Task: estimate the HSE06 hybrid DFT result for ZnIn₂PbAs₄ in I4̄2m, #121.
Answer: calculated band gap 0.0 eV